According to r²SCAN+rVV10//rev-vdW-DF2, Ru adatom bearing a cyclic C(CH2CH2)CHCHCHCHCH ligand on Ru(10-15) (remark: the same calculation in rev-vdW-DF2 missed its lab check) has a formation energy (against Ru(s), CH4(g) and H2(g)) of 5.96 eV.